Calculated properties

reaction Ru(tmm)(CO)3* + O* → Ru(CO)3* + CH2C(CH2)CH2O* on Ru(10-15), tmm: trimethylenemethane
functional: optB88-vdW//rev-vdW-DF2
remark: the same calculation in rev-vdW-DF2 missed its lab check; the saddle is only one stage's, and another may be higher; a much lower path may exist; DFT didn't follow the whole path
activation barrier from the separately adsorbed reactants: 2.90 eV